Calculated properties

When intermetallic Ru5Ga [Cmmm] (at the lattice parameters of Fe5Ga) is calculated with PBEsol, the mean nearest-neighbour (NN) spacing is 2.385 Å and the average distance from the Ru site to the atoms in its nearest-neighbour shell is 2.609 Å.
We ran r2SCAN on Zn3Zr2TiN6 [C2/m] (remark: doubtful: two programs disagree under PBEsol) and found that its mean nearest-neighbour (NN) spacing is 2.028 Å.